Simulation summary

DFT-PBE run on TiSnS2Se2 (Cm) finished: atomic volume = 24 Å³ per atom
DFT-r2SCAN run on hexagonal N2 Nb1 Ta1 (P-6) finished: density of states within about 0.4 eV of the Fermi energy = 0.104 states/eV per atom